DFT results

1. NaRb₂P (space group P6₃/mmc): LDA (remark: without LO-TO splitting) ω_max(Γ) 181 cm-1
2. Zn₂Cd₂BeS₅ (space group Imm2): PBEsol (remark: without LO-TO splitting) ω_max(Γ) 533 cm-1
3. SiH (space group P-3m1): LDA computed electronic band gap 1.88 eV
4. Zr₂S (space group P-3m1): LDA lowest zone-centre optic mode frequency (negative when imaginary) 132.2 cm-1
5. Zn2SnGePAs3 (space group P1): r²SCAN atomic volume 23.2 Å³ per atom
6. CaNaP (space group F-43m): LDA computed direct band gap 1.909 eV
7. LaPd2SbAs (space group Cmcm): r²SCAN atomic volume 21.4 Å³ per atom
8. Zn₂Pt₃Sb (space group P-3m1): HSE06 (remark: doubtful: it relaxed to a cell whose proportions differ from the given one's by over 8%) lowest zone-centre optic mode frequency (negative when imaginary) 48.99 cm-1
9. Ba2ZrGeO6 (space group P4/mmm): rigid-ion Morse (force field) lowest zone-centre optic mode frequency (negative when imaginary) -150.3 cm-1
10. CsK3Cu3Ag (space group Pmm2): r²SCAN formation enthalpy 0.31 eV/atom
11. Gd2Si2O7 (space group C2/m): HSE06 (remark: without LO-TO splitting) ω_max(Γ) 1071 cm-1
12. ordered Nb₀.₂₅Ta₀.₇₅ (space group Immm), at 8 gigapascals: HSE06 (remark: without LO-TO splitting) ω_max(Γ) 212 cm-1